NbHf₂ZrN₄ (#123) was studied in LDA (VWN), where its mean density of states in a window of roughly ±0.2 eV centred on EF equals 0.350 states/eV per atom.
CuCdMg (#129) (using the MgAgCu cell parameters) was studied in SCAN+rVV10, where its mean density of states in a window of roughly ±0.2 eV centred on EF equals 0.215 states/eV per atom.
CuNiTi (#107) was studied in hybrid DFT (HSE06) (remark: doubtful: the k-mesh, or the interpolation on it, may be too coarse), where its mean density of states in a window of roughly ±0.2 eV centred on EF equals 0.305 states/eV per atom and its mean Fermi velocity ⟨vF⟩ equals 5.223 10⁵ m/s.
ZnIrBa₂N (#123) (+1% axial strain in the [110] direction) was studied in HISS, where its mean density of states in a window of roughly ±0.2 eV centred on EF equals 0.420 states/eV per atom, its strain energy Es equals 0.225 meV/atom and its uniaxial tensile stress (negative in compression) equals 0.350 GPa.